compound; space group; system; theory; remark; result
Ge2Si7C; Imm2, No. 44; -; GGA-PBEsol; -; bulk modulus K 99 GPa
ReCr8; I4/mmm; -; TPSS; -; density of states N(E) averaged over approximately EF ± 0.2 eV 0.801 states/eV per atom
Fe5Al3; Im-3m, No. 229; +2% biaxial (001) strain at constant perpendicular cell length; PET-OMat-S (machine-learned potential); -; "energy difference ΔE with respect to the unstrained lattice 7.680 meV per atom; average in-plane stress (tensile positive) 4.865 GPa"
IrCu2Al4; Cmmm; at 1.5 GPa; r2SCAN+SOC; -; density of states N(E) averaged over approximately EF ± 0.2 eV 0.225 states/eV per atom
CoAl2SO8; Cmmm; -0.8% biaxial strain in the (001) plane; GGA-PBEsol; -; magnetic moment per atom 0.08 μB/atom
V4CuTe8; F-43m, No. 216; -; HSE; -; average volume per atom 25.2 Å³ per atom
KFeO3; Pm-3m, No. 221; lattice parameters set to KOsO3 values; r²SCAN; -; "maximum local spin moment 3.081 μB; longitudinal acoustic velocity (polycrystalline average) 6.967 km s⁻¹; transverse elastic wave velocity in the polycrystal 4.401 km s⁻¹; Debye temperature from elastic wave velocities 635.0 K"
Cu6ZnGa; P-6m2, No. 187; -; RPA@r2SCAN; -; E_form -0.10 eV/atom
Au3CoSn3; R-3, No. 148; -; GGA-PBEsol; -; magnetic moment per atom 0.18 μB/atom
GeSi5; P2/c, No. 13; -; DFT-LDA; -; calculated Eg 0.39 eV
MnNi3Pd; I4mm, No. 107; -; HSE; doubtful: it includes the strain energy of another functional's geometry; E_form -0.17 eV/atom
zeta′-Au5Sn; -; +1.5% shear, axes [0001] and [1-100]; GGA-PBEsol; -; "optical reflectivity at a wavelength of 589 nm 69.19 %; optical constant n at 589 nm 1.784; extinction coefficient k at 589 nm 3.925; optical constant n at 193 nm 1.588; extinction coefficient k at 193 nm 1.745"